Task: estimate the r2SCAN+rVV10 result for the reaction BCl3(g) → BCl2* + Cl* (dissociative adsorption) at the two atoms of the upper terrace's last dimer (bare Si and bare Si) on otherwise H-covered Si(001)-2×1 with rebonded SB steps (4.73 nm² cell) (remark: a bare dimer is flat rather than buckled in some state).
Answer: r(B-Si), bond formed, in the product geometry 2.00 Å and r(Cl-Si), bond formed, in the product geometry 2.09 Å